DFT results

Formula & Space group & Case & Functional & Remark & Result \\
\hline
alpha′-InAg3 (111) & - & 12.2 Å thick film & r2SCAN+SOC & doubtful: it includes the strain energy of another functional's geometry & surface energy 0.73 J/m² \\
HfZrN2 & P-6m2 & (11-20) surface, 6.2 Å film & DFT-PBE & - & density of states within about 0.2 eV of the Fermi level 0.574 states/eV per atom \\
Ga2Ag & P4/mmm & H_i^0 defect, 24-atom supercell, Ga-rich conditions & RPBE & doubtful: it includes the strain energy of another functional's geometry & formation energy 0.99 eV \\
Pb5Se3Te2 (100) & C2/m & 12.9 Å thick film & DFT-PBE & - & mean distance to the nearest neighbour 2.992 Å; distance between the film's outermost nuclei 11.97 Å; shortest distance between two atoms 2.854 Å \\
In2BrCl & Pm & - & DFT-r2SCAN & - & density 4.602 g/cm³; mean distance to the nearest neighbour 2.891 Å; mean distance from Br to its 5 nearest neighbours 3.167 Å; mean distance from Cl to its 5 nearest neighbours 3.159 Å \\
PbSbAsO6 & P312 & - & DFT-PBEsol & - & lattice constant a 5.137 Å; lattice constant c 5.410 Å; density 6.713 g/cm³; mean distance to the nearest neighbour 1.957 Å; shortest distance between two atoms 1.866 Å \\
Sn & - & film with its surfaces parallel to the (100) planes, thickness ≈ 12 Å, In substituted for the outermost Sn & DFT-PBE & - & work function 3.97 eV \\
ZrS2 & - & neutral S vacancy in a sheet, 36-atom cell & DFT-PBEsol & - & work function 5.18 eV \\
Ga2In2P3As & Pmm2 & As_P^0 defect (site 2 of 2), 32-atom supercell, referenced to the pure elements & MACE-MPA-0 (machine-learned potential) & - & formation energy 0.09 eV \\
CrCuTe2 & P-4m2 & - & rev-vdW-DF2 & without LO-TO splitting & highest zone-center phonon frequency 250 cm⁻¹ \\
Sn2GeW3O15 & Cm & - & SevenNet-l3i5 (machine-learned potential) & doubtful: the cell and its end members may not have kept one structure & energy of mixing from SnWO5 and GeWO5 in the Cm structure 1.441 meV/atom \\
eta-TiNi3 & P63/mmc & (0001) surface, 10.4 Å film & DFT-PBE & - & work function 5.01 eV \\